hieratite (potassium hexafluorosilicate), (331) facet, terminated by 2 F, with KF beneath
functional: r²SCAN
outward displacement of the outermost F atoms relative to the slab centre: -0.10 Å